According to DFT-LDA, MgCuS2 [P3m1] has a DOS within ~0.2 eV of EF of 0.638 states/eV per atom and an average Fermi velocity of 2.937 10⁵ m/s. According to HSE, the (100) face of Ca1 Co1 Ir1 Si2 [I-4m2, No. 119] (5.9 Å film) (remark: doubtful: it includes the strain energy of another functional's geometry) has a surface energy per unit area of 2.01 J/m2. According to HSE06+D3(BJ), neutral fluorine at an interstitial site (F_i) in In8 S1 Se7 [P3m1, No. 156] (48-atom cell, from the pure elements) (remark: doubtful: it includes the strain energy of another functional's geometry) has a formation energy E_f of -2.14 eV. At the r2SCAN+SOC level, Bi1 C3 Ti4 [R-3m, No. 166] (remark: doubtful: the average over energy may be far from the value at the Fermi level itself, and can even change the other way) shows a DOS within ~0.4 eV of EF of 0.551 states/eV per atom. At the GGA-PBEsol level, the (100) face of Cu1 Ge2 O7 Sr2 [P-42_1m, No. 113] (4.1 Å film) shows a surface energy per unit area of 0.81 J/m2. At the GGA-PBEsol level, ruthenium incorporated on the aluminum sublattice (Ru_Al) in rhombohedral LaAlO3 [R-3c, No. 167] (1 in 8) shows a substitutional energy of 6.73 eV. At the GGA-PBEsol level, the (001) face of In1 Sn1 [Pmmn, No. 59] (6.7 Å film) (remark: doubtful) shows a work function φ of 4.23 eV. According to HSE, a (100) slab of Ge2 Mn1 Rh1 Sr1 (about 8 Å thick, with Fe for the outermost Mn) has a magnetic moment per atom of 0.58 Bohr magnetons per atom. At the PET-OMat-S (machine-learned potential) level, tin incorporated on the antimony sublattice (Sn_Sb) (site 2 of 5) in As3 Ga4 In4 Sb5 [Pmm2, No. 25] (1 in 10) shows a substitutional energy of 0.48 eV. At the r²SCAN level, zirconium incorporated on the tantalum sublattice (Zr_Ta) (6-fold site) in C2 Ta3 Zn1 [P6_3/mmc, No. 194] (1 in 24) shows a substitutional energy of -0.59 eV. According to rVV10, a sheet of SiSSe [P21/c] (2 layers) has an energy of cleavage of 0.29 J/m2. According to r2SCAN+rVV10, Au substituting for Hf (13-fold site) in Hf3Te2 [I4/mmm] (1 in 15) has a DOS within ~0.4 eV of EF of 0.470 states/eV per atom. At the GGA-PBEsol level, a neutral Ba vacancy in Ba4ScBi3O12 [Im-3m] (40-atom cell, from the pure elements) (remark: doubtful: the cell's symmetry or starting geometry may have kept it from a lower structure) shows a formation energy E_f of 6.20 eV. At the r²SCAN level, zinc incorporated on the nickel sublattice (Zn_Ni) in Ni1 Zr3 [Cmcm, No. 63] (1 in 6) shows a substitutional energy of 0.71 eV. At the r²SCAN level, a neutral lanthanum monovacancy (V_La) in As1 La2 Sb1 [P6_3/mmc, No. 194] (32-atom cell, from the pure elements) shows a formation energy E_f of 6.13 eV. According to vdW-DF3-opt1, Br1 F3 Pd1 Rb2 [Amm2, No. 38] has a calculated band gap of 1.29 eV. According to GGA-PBEsol, Ru3 Ti4 W1 [P4/mmm, No. 123] has a bulk modulus B0 of 226 GPa. At the HISS level, the (001) surface of Li2O [P42/mnm] (18.4 Å film) shows a CBM depth below vacuum of 1.22 eV. According to GGA-PBEsol, boron incorporated on the iron sublattice (B_Fe) in R-phase BiFeO3 (1 in 8) has a substitutional energy of -1.85 eV. According to BLYP, In6Bi2SbSe3 [C2/m] has a DOS within ~0.4 eV of EF of 0.353 states/eV per atom. According to BEEF-vdW, a neutral copper-on-silver antisite defect (Cu_Ag) in Ag1 Au1 Cu1 In1 [P3m1, No. 156] (36-atom cell) has a DOS within ~0.4 eV of EF of 0.283 states/eV per atom. According to HSE, F6 Li2 Pt1 [P4_2/mnm, No. 136] has a calculated lowest direct bandgap of 4.774 eV. At the N12 level, a (101) slab of As2 Ta1 (about 10 Å thick, with Ge for the outermost As) shows a work function φ of 4.30 eV. According to r²SCAN, Cu1 Ga1 Pd2 Sc4 [R-3m, No. 166] has an a of 4.660 Å and a c-axis length of 22.86 Å. According to GGA-PBEsol, the (10-10) face of Al1 Cu5 [P-62m, No. 189] (15.3 Å film) has a DOS within ~0.2 eV of EF of 0.353 states/eV per atom. At the SOGGA level, antimony incorporated on the silicon sublattice (Sb_Si) in LiGaSi2O6 clinopyroxene [C2/c, No. 15] (1 in 8) (remark: doubtful: it includes the strain energy of another functional's geometry) shows a substitutional energy of 6.42 eV. According to mBEEF, PdNiPtSi2 [Pmc21] has a DOS within ~0.4 eV of EF of 0.161 states/eV per atom and a PdNi2Si2–PdPt2Si2 mixing energy (P4/mbm endmembers as reference) of 12.95 meV per atom. At the HSE level, Pb substituting for Al in GaAl2BP4 [Amm2] (1 in 8) shows a calculated maximum bandgap in the neighbourhood of the Fermi energy of 0.939 eV and a calculated E_LUMO − E_HOMO of 0.000 eV. According to HSE, K2TeBr4 [I4/mmm] has a modulus of rigidity (Hill average) of 4.73 GPa, a VRH-averaged elastic modulus E of 12.15 GPa, a C11 of 24.09 GPa, a C12 of 4.76 GPa, a C13 of 3.20 GPa and a C33 of 16.21 GPa. At the HSE level, a (10-11) slab of Co2 Ni2 Pt1 (about 9 Å thick (on the ordered crystal's own axes)) (remark: doubtful) shows a work function φ of 4.45 eV. At the HISS level, the (100) face of Ca1 Mg1 Sb1 [I4/mmm, No. 139] (4.4 Å film) shows a CBM depth below vacuum of 3.03 eV. At the r2SCAN+D3(BJ) level, a neutral Ge-on-In antisite in Zr4InGeN2 [P-6m2] (32-atom cell) shows a DOS within ~0.4 eV of EF of 0.423 states/eV per atom.